Computed values

crystal; space group; system; theory; remark; result
baddeleyite (zirconia); -; chlorine–fluorine complex (Cl_O–F_i), charge -1, spin 1/2, on the O site with 3 Zr at a mean 2.09 Å, about C1 symmetry, nucleus: Zr with 6 O at 2.12 to 2.30 Å and 1 Cl at 2.48 Å, with the most spin; HSE06; not checked against measurements; "⁹¹Zr nuclear quadrupole coupling constant (NQCC) -27.9 MHz; asymmetry of the EFG tensor 0.66"
HfZrO4; Pc; Mg on Hf's site next to Sr on Hf's site, polar orthorhombic phase, Hf and Zr in alternate (001) planes, charge -1, spin 1/2, about C1 symmetry, nucleus: Zr with 7 O at 2.04 to 2.50 Å, 3.46 Å from the atom with the most spin; DD-PBE0 on HSE06 geometries; this charge is never the stable one; "⁹¹Zr nuclear quadrupole coupling constant (NQCC) -66.7 MHz; spin density integrated over the atom's Voronoi cell -0.002 electrons"